Compound & System & Functional & Remark & Result \\
\hline
amorphous In-Ga-Zn oxide (In:Ga:Zn = 3:1:2) & O atom (neighbours Ga at 1.90 Å (which has 4 O), Zn at 2.11 Å (4 O), In at 2.25 Å (5 O), In at 2.26 Å (6 O); 2.52 Å from the defect) at an O vacancy holding one H (charge -1; as H on metal; the missing O was bonded to 2 In, 1 Ga and 1 Zn; nearest metals Zn at 1.9 Å, Ga at 2.0 Å, In at 2.1 Å, In at 2.4 Å and Ga at 3.4 Å) & LAK on r2SCAN geometries & such values missed their lab check; a learned potential made the glass; it may ionize in a larger cell; metals trap two of the electrons, and in HSE06 such forms are almost never as stable as charge +1 & ¹⁷O C_Q 1.38 MHz; quadrupolar asymmetry parameter ηQ 0.84 \\
amorphous InGaZnO4 quenched at 270 K/ps & In atom (bonded to 5 O; 2.86 Å from the defect) at an O vacancy holding two H (charge +2; as one H on metal and a hydroxyl; the missing O was bonded to 2 Ga and 1 Zn; nearest metals Ga at 1.8 Å, Zn at 1.9 Å, Ga at 2.4 Å, In at 2.8 Å and Zn at 3.6 Å) & HSE06 on r2SCAN geometries & such values missed their lab check, which had only other elements; a learned potential made the glass; includes a lasting rearrangement of the glass & ¹¹⁵In NQCC (C_Q) 234 MHz \\
CH3CHCHC(CH3)O adsorbed on Si-terminated CoSi2(111) & - & detailed balance with unit sticking on rev-vdW-DF2 & this method missed its lab check on binding energies & log₁₀ of the desorption rate coefficient in s⁻¹ at 200 °C 2.3; log₁₀ of the desorption rate coefficient in s⁻¹ at 300 °C 5.3; log₁₀ of the desorption rate coefficient in s⁻¹ at 400 °C 7.3 \\
vacancy of B beside an adatom of H in free-standing monolayer h-BN & - & r2SCAN+rVV10 & such values missed their lab check & E(−/0) - E_VBM 1.91 eV; (0/-1) transition level referenced to vacuum -4.14 eV \\